First-principles data

Within SevenNet-0 (machine-learned potential), Hf1 O2 S1 Sn1 (P4/mmm) is found to have a lowest q = 0 optical phonon frequency ν_opt (minus sign if imaginary) of -122.6 cm⁻¹.

Within GFN1-xTB (tight binding), zinc-blende AlAs (-2% biaxial strain in the (001) plane) is found to have a lowest q = 0 optical phonon frequency ν_opt (minus sign if imaginary) of 346.5 cm⁻¹.